DFT results

## K2Ag2GeSe4 [Fddd]
MS0 results
remark: doubtful: it includes the strain energy of another functional's geometry
ΔHf: -0.68 eV per atom

## AgInSe2 [Pna21], (010) surface, 8.5 Å film
r²SCAN results
electron affinity (EA): 4.41 eV

## scheelite-type BaMoO4, Gd substituting for Mo (GdMo), 1 out of 4
HSE06 results
remark: doubtful
computed widest band gap in the vicinity of the Fermi level: 2.227 eV
observed: undoped BaMoO4 (scheelite, I41/a): optical gap = 4.5 eV (powder, ball-milled 5 h at 500 rpm, crystallite size 24 nm, UV-Vis absorption)

## ordered YP0.8Sb0.2 [R-3m, #166], (11-20) face, slab thickness = 4.0 Å
PBEsol results
γ_surf: 1.26 J m⁻²